Simulation summary

## triclinic Rb4Th2(P2Se6)3 (P-1, triclinic)
r2SCAN+rVV10 shifted to the HSE06 gap results
long-wavelength refractive index: 2.51
ion-clamped dielectric constant: 6.32
index of refraction at 589 nm: 2.75
long-wavelength birefringence: 0.151
birefringence value (Δn) at λ = 589 nm: 0.236
photon energy at which the direct absorption coefficient reaches 1 μm⁻¹: 2.55 eV

## monoclinic FePdTeO6 (C2, monoclinic)
r2SCAN+U shifted to the HSE06 gap results
refractive index at 22° from [001] at a wavelength of 589 nm: 2.05
refractive index n_b at 589 nm: 2.40
refractive index at 589 nm in a direction 22° from the a axis: 2.58

## HfNiRuZn (Pmmm)
r2SCAN results
mean imaginary dielectric constant ε₂ due to interband transitions at wavelengths of 800 to 2500 nm: 32

## tetragonal BaSr2Cu2 (P4/mbm, tetragonal)
r2SCAN results
maximum ρλ over the transport axes: 49.4 ×10⁻¹⁶ Ω m²

## Li2HfSe2S (Immm)
r2SCAN results
average Bader charge of Li: 0.90 e
average Bader charge of Hf: 2.18 e
average Bader charge of Se: -1.28 e
average Bader charge of S: -1.43 e

## monoclinic PTeS3 (P21/c, monoclinic)
r2SCAN+rVV10 results
rigidity modulus: 7.5 GPa
modulus of elasticity in tension: 19.0 GPa
negative ratio of transverse to axial strain: 0.26
theoretical density: 3.19 g/cm³
bulk modulus: 11.5 GPa
elastic anisotropy index Aᵁ: 6.2

## tetragonal Ta3Ge2 (P4/mbm, tetragonal)
r2SCAN results
bulk modulus B_0: 204 GPa

## Pu5Os3 (I4/mcm)
r2SCAN results
electronic DOS at the Fermi energy: 1.59 per eV per atom

## triclinic Li2CaIrCl8 (P-1, triclinic)
HSE06 results
largest unsigned sphere-projected magnetic moment among iridium sites: 0.56 μ_B

## La3Cu3Au2 (Cmcm)
r2SCAN results
Cu–Cu nearest-neighbor distance: 2.44 angstrom
distance between the nearest copper and gold atoms: 2.63 angstrom
distance between the nearest lanthanum and copper atoms: 3.08 angstrom

## monoclinic K2RuBr6 (C2/m, monoclinic)
HSE06 results
calculated minimum vertical gap between the valence and conduction bands: 1.69 eV

## hexagonal Ti3GeC2 (P63/mmc, hexagonal)
r2SCAN results
reflectance at 450 nm: 47 %
reflectance at 550 nm: 50 %
reflectance at 633 nm: 51 %
reflectance at 650 nm: 52 %

## cubic RbSrIrH6 (F-43m, cubic), 193Ir Mössbauer spectroscopy
r2SCAN results
Ir isomer shift δ (vs. Ir metal): 0.32 mm/s
nuclear quadrupole splitting of Ir: 0.00 mm/s

## triclinic C5H17N2NaO11P2 (P-1, triclinic)
r2SCAN+rVV10 shifted to the HSE06 gap results
RI at 589 nm (vibration direction 18° from b): 1.54
refractive index at 25° from [001] at a wavelength of 589 nm: 1.64
refractive index at 589 nm in a direction 31° from the a axis: 1.65

## rhombohedral Ba2Pd17 (R-3m, rhombohedral)
r2SCAN results
E_f: -0.21 eV/atom

## orthorhombic CoRh2Te2 (Ibam, orthorhombic)
r2SCAN results
average Bader charge of Co: 0.11 e
average Bader charge of Rh: -0.21 e
average Bader charge of Te: 0.15 e

## orthorhombic TaRuS4 (Amm2, orthorhombic)
r2SCAN+rVV10 results
total DOS at the Fermi energy calculated with SOC: 0.31 per eV per atom
atomisation energy per atom including spin-orbit effects: 5.31 eV/atom

## Ba3Ag9In2 (Immm)
r2SCAN results
volume-specific absorption cross-section σ_abs/V of a small sphere in H₂O (400–700 nm): 28 μm²/μm³
volume-specific absorption cross-section σ_abs/V of a small sphere in H₂O (700–1350 nm): 4.9 μm²/μm³

## Ba2Cu3InGe4 (P-4m2)
r2SCAN results
E_f: -0.35 eV/atom

## Cu3MoS4 (P-43m)
r2SCAN results
elastic stiffness constant C11: 63.7 GPa
elastic stiffness constant C12: 31.6 GPa
elastic stiffness constant C44: 18.7 GPa

## triclinic C13H11FO4 (P-1, triclinic)
r2SCAN+rVV10 results
band gap pressure coefficient: -78.2 meV/GPa
calculated bandgap volume deformation potential α_V: 0.95 eV
calculated direct-gap volume deformation potential a_V: 1.12 eV
bulk modulus: 12.2 GPa

## triclinic C24H32N6NiO12 (P-1, triclinic)
r2SCAN+rVV10 shifted to the HSE06 gap results
long-wavelength refractive index: 1.66
ion-clamped dielectric constant: 2.77
index of refraction at 589 nm: 1.69
long-wavelength birefringence: 0.216
birefringence value (Δn) at λ = 589 nm: 0.238
Abbe number: 37

## tetragonal Sc5Rh4Cu (P4/mmm, tetragonal)
r2SCAN results
spectral position of the reflectivity minimum: 410 nm
dip reflectance: 28 %

## Zr4PtN2 (Cmcm)
r2SCAN results
distance between the nearest zirconium and nitrogen atoms: 2.27 angstrom
distance between the nearest zirconium and platinum atoms: 2.68 angstrom

## rhombohedral ScTiV2O6 (R3, rhombohedral)
r2SCAN+U results
mean atomic volume: 10.7 Å^3/atom

## YbFe(OH)2Cl2 (Cm)
r2SCAN+U+rVV10 results
mean atomic volume: 14.3 Å^3/atom

## hexagonal ScMn6GaSn5 (P-6m2, hexagonal)
r2SCAN results
rigidity modulus: 52.4 GPa
modulus of elasticity in tension: 125 GPa
negative ratio of transverse to axial strain: 0.19
theoretical density: 7.28 g/cm³
bulk modulus: 66.1 GPa
elastic anisotropy index Aᵁ: 0.14

## monoclinic In3AsTeSe2 (Cm, monoclinic)
r2SCAN+rVV10 results
occupied As 4p band center relative to the valence band maximum: -2.65 eV
5s orbital population per Te atom (occupied states): 1.7
occupied Te 5s band center relative to the valence band maximum: -10.93 eV
5p orbital population per Te atom (occupied states): 4.2
occupied Te 5p band center relative to the valence band maximum: -2.46 eV
4p orbital population per Se atom (occupied states): 4.5

## monoclinic AgSn2Sb3 (Cc, monoclinic)
r2SCAN+rVV10 results
elastic stiffness constant C11: 74.4 GPa
elastic stiffness constant C12: 34.3 GPa
elastic stiffness constant C13: 30.0 GPa
elastic stiffness constant C22: 76.9 GPa
elastic stiffness constant C23: 31.3 GPa
elastic stiffness constant C33: 80.4 GPa

## monoclinic RbHgBeF6 (C2, monoclinic)
r2SCAN results
4p orbital population per Rb atom (occupied states): 6.0
occupied Rb 4p band center relative to the valence band maximum: -7.08 eV
5d orbital population per Hg atom (occupied states): 9.5
occupied Hg 5d band center relative to the valence band maximum: -4.88 eV
2p orbital population per F atom (occupied states): 5.6
occupied F 2p band center relative to the valence band maximum: -2.18 eV

## tetragonal La4ThP5 (I4/m, tetragonal)
r2SCAN+rVV10 results
Drude plasma frequency: 2.98 eV
√⟨v_F²⟩: 6.39 ×10⁵ m/s
resistivity–mean free path product (ρλ): 35.6 ×10⁻¹⁶ Ω m²
minimum plasma frequency: 2.92 eV
highest plasma frequency ω_p in any direction: 3.10 eV
ρ × λ (best axis): 32.9 ×10⁻¹⁶ Ω m²

## trigonal HfV3Ga2N2 (P3m1, trigonal)
r2SCAN results
rigidity modulus: 107 GPa
modulus of elasticity in tension: 262 GPa
negative ratio of transverse to axial strain: 0.22
theoretical density: 8.18 g/cm³
bulk modulus: 157 GPa
elastic anisotropy index Aᵁ: 0.23